Calculated properties

With HSE06+rVV10 on r2SCAN+rVV10 geometries, we obtain for one Sr atom on free-standing monolayer 1T-HfSe2 with two Se vacancies, one in each face and as close as they can be (where it lands, in a periodic sheet of 46 atoms) a HOMO energy relative to the vacuum level on the atom's side of -4.04 eV and a LUMO energy relative to the vacuum level on the atom's side of -3.76 eV.